Simulation summary

monoclinic SbPO5 (C2/c, no. 15), N atom occupying an O lattice site (N_O) (site 3 of 3), 1 of 20 replaced | optB88-vdW | calculated widest gap near the Fermi level: 1.434 eV | calculated gap between filled and empty levels: 0.817 eV
rhombohedral Ti2CN (R-3m, no. 166) | DFT (PBEsol) | density of states within about 0.4 eV of the Fermi level: 0.308 states/eV per atom
GeSSe, P atom occupying a S lattice site (P_S) in a sheet, 1 of 12 replaced | PET-OMat-S (machine-learned potential) | substitution energy: 1.26 eV
K2BaSnO4 (P-1) | DFT (PBEsol) | volume: 17.3 Å³ per atom
tetragonal TiSb2(101) surface (I4/mcm, no. 140), 8.8 Å thick film | DFT (PBE) | mean distance to the nearest neighbour: 2.803 Å | distance between the film's outermost nuclei: 7.290 Å | shortest distance between two atoms: 2.773 Å
rock-salt ZrN (Fm-3m) | DFT (PBEsol) | bulk modulus: 270 GPa [experiment: bulk modulus = 249 GPa (cubic rocksalt)]
rhombohedral ordered CdS0.5Se0.5(11-20) surface (R-3m, no. 166), 6.0 Å thick film | DFT-LDA (remark: doubtful) | density of states within about 0.2 eV of the Fermi level: 0.398 states/eV per atom
monoclinic MoSTe (Cm, no. 8), ultrathin sheet, layer number N = 1 | r2SCAN meta-GGA | ionization potential: 5.28 eV